{"compound": "Zn2Rh2Ir2TiTa", "space_group": "P-4m2", "system": "superlattice with a 2 + 2 repeat", "method": "PET-OMat-S (machine-learned potential)", "ΔEf [eV per atom]": -0.65}
{"compound": "NiCuCo4Ru6", "space_group": "P3m1", "system": "superlattice with a 2 + 2 repeat", "method": "DFT (r2SCAN)", "remark": "doubtful: it includes the strain energy of another functional's geometry", "ΔEf [eV per atom]": 0.12}